Computed values

* LaPdSb (space group F-43m): DFT (PBEsol) ΔH_f -1.12 eV per atom
* rhombohedral InTe2Y (space group R3m, no. 160): MACE-MPA-0 (machine-learned potential) (remark: without LO-TO splitting) highest phonon wavenumber at q = 0 (without LO–TO splitting) 171 cm^-1